crystal  symmetry  system  theory  remark  H2O dissociation barrier starting from the gas-phase molecule at the r2SCAN level [eV]
monoclinic RhIrB2 (rhodium iridium boride)  C2/m  (001) slab  r2SCAN meta-GGA  on (001), with the saddle 0.20 eV below the gas  0.00